r2SCAN molecular dynamics run on low-cristobalite SiO2(101) with F at 4.9 per nm² and 3.7 per nm² of added HF, recoil ejection of OSiF2(OH) from the surface, COM kick to OSiF2(OH) along the outward normal, E_recoil = 12.48 eV, 1 O-Si bond to slab, group's O at depth 2.60 Å from topmost atom, A_cell = 1.63 nm², T = 0 K, one run finished: largest force drawing OSiF2(OH) back toward the surface = 5.59 eV/Å, height gain of the OSiF2(OH) at peak restoring force = 1.69 Å, OSiF2(OH) exit angle relative to the normal as it clears the surface = 48 deg, E∥ of OSiF2(OH) as it clears the surface = 0.38 eV, E_kin (rot. + vib.) of the outgoing OSiF2(OH) as it escapes the surface = 0.61 eV, kinetic energy in the slab upon escape of the OSiF2(OH) species = 2.52 eV
r2SCAN on r2SCAN+rVV10 geometries run on Pt(111) (clean surface), surface Pt atom (bonded to H and 9 Pt; level with the adsorbate-free surface's top heavy atom; one of 2 alike) beside reacted SiHMe3 (split into C3H9Si (on Pt) and H (on Pt)), surface coverage 0.94 nm⁻² (remark: other products may be lower) finished: Bader charge on Pt in the ground state = -0.04 e, Q_Bader of Pt (final state, incl. core-hole charge) = 0.02 e
TASK run on P vacancy near the HfO2/In-terminated InP(001) interface, 2.0 Å into the InP from interface 2, the lower cation-terminated (001) face of InP against HfO2, at a site bonded to 4 In (remark: one site in one model; the defect moves or rebonds away from this site; includes a wider rearrangement of the stack; not converged with the cell's size; the same calculation in HSE06 missed its lab check) finished: spacing of the (q/q−1) and (q+1/q) charge transition levels, U_eff = ε(q/q−1) − ε(q+1/q), at q = -2 = -0.17 eV, spacing of the (q/q−1) and (q+1/q) charge transition levels, U_eff = ε(q/q−1) − ε(q+1/q), at q = -3 = 0.69 eV
r2SCAN+rVV10 run on otherwise H-saturated 3C-SiC(001)-2×1 slab, reaction BH3(g) → BH2* + H* (dissociative adsorption) at the two atoms of one dimer (bare Si and bare Si), A = 1.52 nm² per surface cell (remark: not checked against measurements) finished: adsorption energy before reaction (negative if bound) = -1.82 eV, product energy referenced to the separated reactants = -3.58 eV
HSE06 run on F substituting for N in a TiN(001)/monoclinic HfO2(010)/TiN(001) stack carrying 7.5 extra O atoms per nm², electrode termination layer at interface 1, number of Ti neighbours = 5, sheet density 9.4×10¹³/cm² (remark: one site in one model; includes a wider rearrangement of the stack; only its sign was checked against measurements) finished: change in the barrier to electrons at the gate electrode (positive when the effective work function goes up) = 0.06 eV
r²SCAN run on Ru (space group Fm-3m), under a constant hydrostatic pressure of 4 GPa, in tension along [111], other stresses relaxed, stress and strain counted from the hydrostatic state (remark: past the first instability in r2SCAN) finished: [1-10] lateral strain at a longitudinal tensile strain of 20% = -2.7 %, [1-10] lateral strain at a longitudinal tensile strain of 22.5% = -3.0 %, [1-10] lateral strain at a longitudinal tensile strain of 25% = -3.4 %
BEEF-vdW on rev-vdW-DF2 geometries run on bare GeO2(110) in the rutile structure, ordered monolayer of the amine C12H27N (R-NH2 → RNH2*, R = dodecyl), 2.8 molecules/nm², 1 per cell (remark: this kind of calculation missed its lab check; sensitive to the slab's thickness; such changes were mostly too negative) finished: work function shift ΔΦ on coating (vacuum-level step, excluding band bending) = -2.75 eV
HSE06 on r2SCAN geometries run on amorphous In-Ga-Zn oxide (In:Ga:Zn = 2:1:3), O atom (bonded to 1 In, 1 Ga and 2 Zn; 3.04 Å from the defect) at an O vacancy with one H 3.6 Å away (charge -1; as H on metal; the missing O was bonded to 1 In, 2 Ga and 1 Zn; the metals nearest to the vacant site are Ga at 1.3 Å, In at 1.7 Å, Zn at 2.7 Å, Ga at 3.1 Å and Zn at 3.3 Å) (remark: such values missed their lab check; a learned potential made the glass; metals trap two of the electrons, and in HSE06 such forms are almost never as stable as charge +1; the sign means little, as η is near 1) finished: ¹⁷O quadrupole coupling constant (C_Q) = -3.03 MHz
ωB97M-V/C-PCM//B3LYP-D4 run on the aqueous cleavage of the Si-Si bond of SiF3-Si(OH)3 (a cluster model of silicon) by HF, 3 further explicit waters, etchant at 1 mol/L, associative path (remark: this method missed its lab check; in ωB97M-V/SMD it lies below a neighboring minimum, so is no barrier from that side) finished: ΔG‡ for H transfer via TS3 measured from the separated reactants at 25 °C = 68.3 kJ mol⁻¹
ωB97M-V//ωB97X-D3(BJ) run on the gas-phase dissociative electron attachment e⁻ + In(OH)(Me-amd)2 → In(OH)(Me-amd) + Me-amd⁻, Me-amd: N,N'-dimethylacetamidinato (remark: not checked against measurements) finished: thermodynamic energy threshold E_thr at 0 K = 1.62 eV
transition-state theory on rev-vdW-DF2 with r2SCAN+rVV10's prefactor run on single B adatom on bare W-terminated WC(0001) (remark: the same calculation in r2SCAN+rVV10 missed its lab check on barriers) finished: per-path rate constant for hopping in the lowest-barrier direction at 25 °C = 2.4e+09 s⁻¹, per-path rate constant for hopping in the lowest-barrier direction at 100 °C = 1.2e+10 s⁻¹, per-path rate constant for hopping in the lowest-barrier direction at 250 °C = 7.2e+10 s⁻¹, per-path rate constant for hopping in the lowest-barrier direction at 400 °C = 2e+11 s⁻¹
r2SCAN molecular dynamics run on Si(111), with one OH on each top Si atom, one impact of a neutral 25 eV Ar atom, incident along the normal, aimed at a point 0.1 Å from the highest Si atom, on a line that passes 0.70 Å from H 2.1 Å above the top and 0.18 Å from O 1.7 Å above the top, slab at 0 K, depths below the host's highest atom, negative above it (remark: one trajectory, not a mean) finished: kinetic energy of the substrate at t = 1.2 fs = 0.00 eV, kinetic energy of the substrate at t = 7.1 fs = 0.00 eV, kinetic energy of the substrate at t = 13 fs = 0.10 eV, kinetic energy of the substrate at t = 20.3 fs = 3.64 eV, kinetic energy of the substrate at t = 21.4 fs = 4.71 eV, kinetic energy of the substrate at t = 44.6 fs = 17.80 eV
HSE06 run on orthorhombic Hf0.5Zr0.5O2(100) on amorphous SiO2, Hf atom (bonded to 6 O at 1.93 to 2.52 Å; 2.4 Å from the defect's centre; 1.4 Å into the orthorhombic Hf0.5Zr0.5O2 from the interface) at an O vacancy (charge +2; 0.4 Å into the orthorhombic Hf0.5Zr0.5O2 from the interface) in a stack (remark: one small model of the interface; the alloy is an ordered stand-in) finished: net charge on Hf from ground-state IAO population analysis = 1.54 e
PBEsol at r2SCAN's lattice run on bixbyite Sc2O3, N_O-V_Sc pair, charge -3, C1 symmetry, local vibrational mode: the only one found about its light atoms, mainly a stretch of Sc-N (remark: its lab check passed, but had no case like this; the defect has a further local mode, which wasn't calculated; may lie within the host's longitudinal optical band) finished: harmonic wavenumber = 696 cm-1
r²SCAN run on amorphous gallium-zinc oxide (2:1 Ga:Zn), O atom (bonded to 2 Ga and 2 Zn; 3.72 Å from the defect) at an O vacancy holding two H (charge +2; as one H on metal and a hydroxyl; the missing O was bonded to 2 Ga and 1 Zn; nearest metals Zn at 1.7 Å, Ga at 1.8 Å, Ga at 3.1 Å, Ga at 3.3 Å and Ga at 3.3 Å) (remark: not checked against measurements; a learned potential made the glass; includes a lasting rearrangement of the glass; without the cell's charged background, about 0.2 eV higher per unit of positive charge; with the core hole its sign may differ) finished: initial-state ΔBE(O 1s) vs. the O mean in the defect-free film = 0.59 eV, initial-state oxygen 1s core-electron binding energy minus that of the same atom without the defect = 0.45 eV
r2SCAN+rVV10 run on β-Si3N4(0001) with no adsorbed species, band of the rock of CH3 bonded to C (mixed with the rock of CH2 bonded to C and N; the 3rd highest in wavenumber of 3 such; one mode per cell) at the reacting site after the step Hf(NEtMe)4 → Hf(NEtMe)3* + NEtMe*, in-plane cell area of 1.5 nm² (remark: such values missed their lab check in r2SCAN+rVV10; the product may have lower forms) finished: harmonic wavenumber = 794 cm-1, ω_harm (D in place of H) = 586 cm-1
r²SCAN run on amorphous In-Zn oxide (In:Zn = 1:2), Zn atom (bonded to 4 O; 3.57 Å from the defect) at an O vacancy holding one H (charge +1; as H on metal; the missing O was bonded to 1 In and 3 Zn; nearest metals Zn at 1.7 Å, In at 1.9 Å, Zn at 2.2 Å, Zn at 2.7 Å and In at 3.3 Å) (remark: not checked against measurements; a learned potential made the glass; without the cell's charged background, about 0.2 eV higher per unit of positive charge; with the core hole its sign may differ) finished: initial-state ΔBE(Zn 1s) vs. the Zn mean in the defect-free film = 0.20 eV, initial-state zinc 1s core-electron binding energy minus that of the same atom without the defect = 0.20 eV
PBEsol on r2SCAN geometries run on orthorhombic Ni2 Si1 (space group No. 62), vacancy-mediated migration of Re, substitutional on the Ni site, paired with a Ni vacancy, b < a < c setting (remark: the same calculation in r2SCAN missed its lab check) finished: Q at fixed vacancy concentration = 1.65 eV
HSEsol run on cubic Ca1 F2 (space group No. 225), Y_Ca-V_Ca pair, most stable geometry for each charge state (remark: not checked against measurements) finished: algebraically smallest eigenvalue of Pij, the elastic dipole tensor, in the -1 charge state with EF at the valence-band edge (positive if the crystal expands) = 5.7 eV, middle eigenvalue of the elastic dipole tensor, charge state -1, EF at the valence band maximum (positive for lattice expansion) = 5.9 eV, P_max(q = -1, EF = E_VBM), largest eigenvalue of the elastic dipole tensor (positive = expansion) = 6.3 eV
r²SCAN run on cubic In1 P1 (space group No. 216), substitutional Ni on the In site at the In-core 30° Shockley partial, Burgers vector 1/6⟨112⟩, line along ⟨110⟩, glide plane (111), core structure: glide set, with its core atoms paired along the line, one defect per 16.7 Å of line (remark: this method missed its lab check in Si) finished: Eb to the dislocation, attraction positive, EF − E_VBM = 65% of Eg, q = 0 at the core and -1 in the bulk = 0.76 eV, defect–dislocation interaction energy at defect charge q = 0, with attraction counted as positive = 1.03 eV
DD-PBE0 on HSE06 geometries run on rutile TiO2, Tc_Ti center, charge -1, spin 1, about D2h symmetry, nucleus: Ti with 6 O at 1.86 to 2.05 Å, 2.84 Å from the atom with the most spin, mean of 2 alike (remark: hardly checked against measurements for such a metal; the orbital term is left out, and may be large) finished: ⁴⁷Ti anisotropic hyperfine coupling b (A∥ = a + 2b) = 0.37 MHz
optB86b-vdW on r2SCAN geometries run on hexagonal B2 Ti1 (space group No. 191), vacancy-mediated migration of Sc, Ti-site substitutional–vacancy pair, vacancy also on the Ti site (remark: not checked against measurements; may not be converged with the cell's size) finished: solute–vacancy binding energy (positive = attractive) = -0.12 eV
binary-encounter-Bethe (BEB) theory on G0W0 levels//ωB97X-D3(BJ) run on gaseous ClO3F, name: fluorotrioxochlorine (remark: not checked against measurements) finished: total EI cross section (15 eV) = 0.112 Å², total EI cross section (20 eV) = 1.06 Å², total EI cross section (30 eV) = 3.36 Å², total EI cross section (50 eV) = 5.97 Å², total EI cross section (70 eV) = 7.07 Å², total EI cross section (100 eV) = 7.54 Å²
r²SCAN run on amorphous indium-zinc oxide (5:1 In:Zn), In atom (bonded to 5 O; 3.35 Å from the defect) at interstitial H (charge -1; as H on metal; nearest metals In at 1.8 Å, In at 2.1 Å, In at 2.8 Å, In at 3.1 Å and In at 3.2 Å) (remark: such values missed their lab check, which had only other elements; a learned potential made the glass; usually not the lowest form at this charge) finished: ¹¹⁵In NMR quadrupolar coupling parameter C_Q = -118 MHz, η (EFG) = 0.35
r²SCAN run on amorphous gallium-zinc oxide (5:1 Ga:Zn), O atom (bonded to 3 Ga; 3.01 Å from the defect) at an O vacancy (charge 0; the missing O was bonded to 2 Ga and 1 Zn; nearest metals Ga at 1.6 Å, Ga at 1.6 Å, Zn at 2.3 Å, Ga at 2.9 Å and Ga at 3.2 Å) (remark: not checked against measurements; a learned potential made the glass; with the core hole its sign may differ) finished: initial-state ΔBE(O 1s) vs. the O mean in the defect-free film = -0.43 eV, initial-state oxygen 1s core-electron binding energy minus that of the same atom without the defect = -0.13 eV
optB86b-vdW on r2SCAN geometries run on cubic C1 Zr1 (space group No. 225), Au solute, chemical-potential range limited by precipitation of the pure elements or by vacancies forming spontaneously, without other compounds as competing phases (remark: the same calculation in r2SCAN missed its lab check; this route is in doubt) finished: Q (V_Zr mechanism, equilibrium, Zr-rich, from the most stable site) = 13.26 eV, C-rich equilibrium activation enthalpy of diffusion via V_Zr, with its most stable site as the zero of energy = 9.70 eV
HSE06 run on cubic ordered Mg0.75Cd0.25Te (space group No. 215), O_i center, alloy with ordered site occupancies (remark: a lower state may be missing; this method missed its lab check on levels) finished: ZPL (e⁻ capture at q = +1) = 2.59 eV, structural relaxation energy after a defect of charge +1 captures an electron = 0.47 eV, average phonon energy for electron capture in charge state +1 = 36 meV, classical nonradiative multiphonon (NMP) barrier for electron capture in charge state +1 = 2.39 eV, vertical emission energy for radiative electron capture by the +1 state = 2.12 eV, full width at half maximum of the emission band at room temperature for electron capture at charge +1 = 0.39 eV
PBEsol ΔSCF on r2SCAN+rVV10 geometries run on Rh(111) (clean surface), N atom (bonded to H and 2 C, and to Rh of the surface) of intact adsorbed HNEt2, surface coverage 1.01 nm⁻² (remark: its lab check passed, but had no case like this) finished: BE(N 1s) relative to the Fermi edge with single-line experimental calibration = 399.65 eV
r2SCAN+rVV10//rev-vdW-DF2 run on Al(CH3)3I adsorbed on Al/Cu-terminated η2-CuAl(001) (axes b < c < a) (remark: the same calculation in rev-vdW-DF2 missed its lab check) finished: E_form using solid Al and CH4, HI and H2 gases as references = -0.78 eV
binary-encounter-Bethe (BEB) theory on G0W0 levels//ωB97X-D3(BJ) run on gaseous MoO2(NMe2)2, name: bis(dimethylamido)dioxomolybdenum (remark: not checked against measurements) finished: electron-impact ionisation rate coefficient for Maxwellian electrons at kT = 2 eV = 6.1e-16 m³/s, electron-impact ionisation rate coefficient for Maxwellian electrons at kT = 3 eV = 4.7e-15 m³/s, electron-impact ionisation rate coefficient for Maxwellian electrons at kT = 5 eV = 3.1e-14 m³/s, electron-impact ionisation rate coefficient for Maxwellian electrons at kT = 10 eV = 1.6e-13 m³/s
r2SCAN on r2SCAN+rVV10 geometries run on hydroxylated wurtzite ZnO(0001), with 5.6 bridging OH per nm², surface Zn atom (bonded to 4 O; 1.3 Å below the adsorbate-free surface's top heavy atom; one of 2 alike) beside reacted iPrOH (split into C3H7O (on Zn) and H (on O)), coverage 0.92 per nm² (remark: the slab has an unscreened polarization field; other products may be lower) finished: Bader charge on Zn in the ground state = 1.29 e, Q_Bader of Zn (final state, incl. core-hole charge) = 1.86 e
RPBE on r2SCAN geometries run on surface obtained by adding 10.6 H atoms per nm² to bare W(110), recoil ejection of W from the surface, 0 K, 0.85 nm² cell, W kicked outward along the normal, 10 W-W and 3 W-H bonds to the surface, 1.06 Å below the topmost atom (remark: the same calculation in r2SCAN missed its lab check on differences between elements' cohesive energies; the free atom's calculated spin isn't the real one's) finished: unrelaxed removal energy of neutral W (all atoms fixed) = 9.59 eV